Computed values

We ran transition-state theory on r2SCAN+rVV10 on the reaction O-[C3H9Si]* + HfCp2Cl2 → O-Hf(C5H5)2Cl* + [C3H9Si]Cl (HfCp2Cl2 = dichlorobis(cyclopentadienyl)hafnium) at a full inhibitor layer of (dimethylamino)trimethylsilane (bound by SiMe3(NMe2) + H* → SiC3H9* + C2H7N; 2.8 per nm²) on amorphous SiO₂ with 4.1 OH/nm² (1.45 nm² cell, gas at 10 Pa) (remark: not checked against measurements; a higher saddle may lie on the way; one patch of a glass that a learned potential made; the slab has a lower form; with estimated vibrations) and found that its Arrhenius parameter E_a for the rate constant from the adsorbed state at 250 °C is 2.69 eV, its log10 of the frequency factor for reaction of the adsorbed molecule in s⁻¹ at 250 °C is 10.6, its common logarithm of the forward reaction rate coefficient (per second, from the adsorbed state) at 250 °C is -15.3, its log10 of the backward rate constant (s⁻¹) at 250 °C is -5.0 and its log10 of the reactive uptake coefficient at 250 °C is -27.9. When the reaction Ru(EtCp)(dmpd) → Ru(EtCp)* + dmpd* (Ru(EtCp)(dmpd) = (2,4-dimethylpentadienyl)(ethylcyclopentadienyl)ruthenium) on clean TiN(100) (1.16 nm² cell, gas at 10 Pa) is calculated with transition-state theory on rev-vdW-DF2//r2SCAN+rVV10 (remark: this method missed its lab check on sticking probabilities; a higher saddle may lie on the way; crowded by its periodic images), the Arrhenius parameter E_a for the rate constant from the adsorbed state at 250 °C is 1.29 eV, the common logarithm of the forward reaction rate coefficient (per second, from the adsorbed state) at 250 °C is 0.1, the log10 of the backward rate constant (s⁻¹) at 250 °C is 1.4 and the log10 of the gross forward rate per site in s⁻¹ at 250 °C, not corrected for the reverse reaction is -5.3. When the reaction O-H* + HfCl4 → O-HfCl3* + HCl at a full inhibitor layer of trimethoxy(phenyl)silane (bound by SiPh(OMe)3 + H* → SiC8H11O2* + CH4O; 2.5 per nm²) on amorphous HfO₂ with 6.7 OH/nm² (1.19 nm² cell, gas at 10 Pa) is calculated with transition-state theory on HSE06-D3(BJ)//r2SCAN+rVV10 (remark: not checked against measurements; an unconfirmed saddle; one patch of a glass that a learned potential made; other bonds change too; with estimated vibrations), the Arrhenius parameter E_a for the rate constant from the adsorbed state at 250 °C is 1.34 eV, the common logarithm of the forward reaction rate coefficient (per second, from the adsorbed state) at 250 °C is 0.2, the log10 of the backward rate constant (s⁻¹) at 250 °C is 8.6 and the log10 of the reactive uptake coefficient at 250 °C is -8.8. When the reaction OH* + AcOH → OAc* + H2O (AcOH = acetic acid) on amorphous Al2O3 with 7.2 OH per nm² (1.11 nm² cell, gas at 10 Pa) is calculated with transition-state theory on r2SCAN+rVV10 (remark: this method missed its lab check on sticking probabilities; includes a surface proton's move; one patch of a glass that a learned potential made; the slab has a lower form; with estimated vibrations), the Arrhenius parameter E_a for the rate constant from the adsorbed state at 250 °C is 0.64 eV, the log10 of the frequency factor for reaction of the adsorbed molecule in s⁻¹ at 250 °C is 13.4 and the common logarithm of the forward reaction rate coefficient (per second, from the adsorbed state) at 250 °C is 7.3. When the reaction N-H* + RuCp2 → N-Ru(C5H5)* + CpH (RuCp2 = bis(cyclopentadienyl)ruthenium) at a full inhibitor layer of acetylacetone (enol) (bound by Hacac + NH2* → C5H7O2* + NH3; 3.4 per nm²) on amorphous Si3N4 with 4.3 NH2 and 4.3 NH per nm² (1.16 nm² cell, gas at 10 Pa) is calculated with transition-state theory on HSE06-D3(BJ)//r2SCAN+rVV10 (remark: not checked against measurements; from a constrained structure, not a true saddle; its edge-sharing tetrahedra may be unusually reactive; one patch of a glass that a learned potential made; the slab has a lower form; with estimated vibrations), the Arrhenius parameter E_a for the rate constant from the adsorbed state at 250 °C is 6.41 eV, the common logarithm of the forward reaction rate coefficient (per second, from the adsorbed state) at 250 °C is -50.0 and the log10 of the reactive uptake coefficient at 250 °C is -61.4. When the reaction [C4H9O3P]H* + RuO4 → [C4H9O3P]ORuO2(OH)* at a full inhibitor layer of butylphosphonic acid (bound by BuPO3H2 → PC4H10O3* + ½ H2; 5.4 per nm²) on Cu(111) (clean surface) (1.48 nm² cell, gas at 10 Pa) is calculated with transition-state theory on r2SCAN+rVV10 (remark: not checked against measurements; the adsorbed precursor is ionized, so this holds only at about one per cell; with estimated vibrations), the Arrhenius parameter E_a for the rate constant from the adsorbed state at 250 °C is 1.11 eV, the log10 of the frequency factor for reaction of the adsorbed molecule in s⁻¹ at 250 °C is 11.6 and the common logarithm of the forward reaction rate coefficient (per second, from the adsorbed state) at 250 °C is 0.8. We ran transition-state theory on optB88-vdW//r2SCAN+rVV10 on the reaction Hf(MeCp)2Me(OMe) → Hf(MeCp)2(OMe)* + Me* (Hf(MeCp)2Me(OMe) = methoxo(methyl)bis(methylcyclopentadienyl)hafnium) at a full inhibitor layer of (dimethylamino)trimethylsilane (bound by SiMe3(NMe2) → SiC5H14N* + ½ H2; 2.0 per nm²), less one molecule per cell, on bare W(110) (1.48 nm² cell, gas at 10 Pa) (remark: not checked against measurements; from a constrained structure, not a true saddle; with estimated vibrations) and found that its Arrhenius parameter E_a for the rate constant from the adsorbed state at 250 °C is 0.38 eV, its common logarithm of the forward reaction rate coefficient (per second, from the adsorbed state) at 250 °C is 9.4, its log10 of the backward rate constant (s⁻¹) at 250 °C is 9.3 and its log10 of the gross forward rate per site in s⁻¹ at 250 °C, not corrected for the reverse reaction is 4.1. We ran transition-state theory on rev-vdW-DF2//r2SCAN+rVV10 on the reaction Hf(NMe2)4 → C8H23HfN4* + H* (by C-H scission; Hf(NMe2)4 = tetrakis(dimethylamido)hafnium) at a full inhibitor layer of trimethylamine (bound by NMe3 → C3H8N* + ½ H2; 3.2 per nm²) on bare Ru(0001) (1.57 nm² cell, gas at 10 Pa) (remark: not checked against measurements; with estimated vibrations) and found that its Arrhenius parameter E_a for the rate constant from the adsorbed state at 250 °C is 1.19 eV, its common logarithm of the forward reaction rate coefficient (per second, from the adsorbed state) at 250 °C is -2.9, its log10 of the backward rate constant (s⁻¹) at 250 °C is 7.8 and its log10 of the reactive uptake coefficient at 250 °C is -16.5. We ran transition-state theory on r2SCAN+rVV10 on the reaction MoO2Cl2 → MoO2Cl* + Cl* on Pt(111) (clean surface) (1.07 nm² cell, gas at 10 Pa) (remark: this method missed its lab check on sticking probabilities; a higher saddle may lie on the way; a lower path may exist; its electronic state is in doubt; the adsorbed molecule has a nearly broken bond) and found that its Arrhenius parameter E_a for the rate constant from the adsorbed state at 250 °C is 0.12 eV, its log10 of the frequency factor for reaction of the adsorbed molecule in s⁻¹ at 250 °C is 13.2, its common logarithm of the forward reaction rate coefficient (per second, from the adsorbed state) at 250 °C is 12.0 and its log10 of the gross forward rate per site in s⁻¹ at 250 °C, not corrected for the reverse reaction is 4.2. We ran transition-state theory on rev-vdW-DF2//r2SCAN+rVV10 on the reaction MoOCl4 → MoOCl3* + Cl* at a full inhibitor layer of acetylacetone (enol) (bound by Hacac → C5H7O2* + ½ H2; 3.3 per nm²) on Mo(110) (clean surface) (1.54 nm² cell, gas at 10 Pa) (remark: not checked against measurements; an unconfirmed saddle; each molecule is taken to wait as the bound ion; the adsorbed precursor is ionized, so this holds only at about one per cell; with estimated vibrations) and found that its Arrhenius parameter E_a for the rate constant from the adsorbed state at 400 °C is 1.12 eV, its common logarithm of the forward reaction rate coefficient (per second, from the adsorbed state) at 400 °C is 3.8 and its log10 of the gross forward rate per site in s⁻¹ at 400 °C, not corrected for the reverse reaction is 2.8. We ran transition-state theory on ωB97M-V//r2SCAN+rVV10 on the reaction PH3 → PH2* + H* on Ge(100)-(2×1), with one H on each dimer atom (1.28 nm² cell, gas at 10 Pa) (remark: r2SCAN+rVV10 missed its lab check on sticking probabilities) and found that its Arrhenius parameter E_a for the rate constant from the adsorbed state at 250 °C is 1.66 eV, its common logarithm of the forward reaction rate coefficient (per second, from the adsorbed state) at 250 °C is -4.4, its log10 of the backward rate constant (s⁻¹) at 250 °C is -2.3 and its log10 of the gross forward rate per site in s⁻¹ at 250 °C, not corrected for the reverse reaction is -12.2.